Computed values

| Crystal | System | Theory | Remark | Electron affinity (from the bulk band edge, mean of both faces) [eV] |
|---|---|---|---|---|
| free-standing (111) slab of monoclinic (P21/c) Hf0.5Zr0.5O2 with 5 cation layers | clean (1×2) slab, Hf planes alternating with Zr planes | one-shot HSE06 on r2SCAN+rVV10 orbitals and geometries | not checked against measurements; the k-mesh can miss a band edge | 2.56 |